Calculated properties

Hf$_{3}$Zr$_{5}$N$_{8}$ [P$\bar{1}$, #2], C substituting for N (site 2 of 4), site fraction 1/16 by r2SCAN → lattice constant a 3.233 Å, unit-cell parameter b 5.610 Å, lattice constant c 10.70 Å, average of the 6 shortest interatomic distances from the doping site 2.271 Å, relative change in mean atomic volume 0.487 %
Y2Sb [I4/mmm], (100) surface, 4.4 Å film by HISS+SOC → calculated energy band gap 0.00 eV